DFT-LDA predicts that the (001) facet of Ag1 Se2 Y1 in P-42_1m (12.8 Å film) has a CBM depth below vacuum of 4.1 eV.

AM05 gives a neutral Te interstitial in BaFeTeO6 in P312 (27-atom cell, from the pure elements) (remark: doubtful: it includes the strain energy of another functional's geometry) an E_form of 4.2 eV.

WC predicts that Si substituting for Al (site 1 of 4) in NiCu5Al4 in P3m1 (25% Si) has a density of states within about 0.4 eV of the Fermi energy of 0.476 states/eV per atom.

r2SCAN meta-GGA gives the (110) facet of Hf5 Ni1 Ru4 in P4/mmm (6.8 Å film) a vacuum work function of 4.4 eV.

DFT (PBEsol) gives a slab cut parallel to the (110) plane of In1 Sb1 (about 8 Å thick, with P for the outermost Sb) a density of states within about 0.2 eV of the Fermi energy of 1.050 states/eV per atom.

DFT (PBEsol) gives Zn substituting for Ag in a sheet of Ag2HfCl6 (1 in 8) a calculated largest energy gap near the Fermi level of 2.121 eV and a calculated HOMO-LUMO gap of 0.000 eV.

HSE06 hybrid DFT gives Y3Ru3Ga8 in C2/m a density of states within about 0.4 eV of the Fermi energy of 0.385 states/eV per atom.

SG4 gives the (0001) surface of Au2Sn3 in P63/mmc (6.6 Å film) a density of states within about 0.2 eV of the Fermi energy of 0.525 states/eV per atom.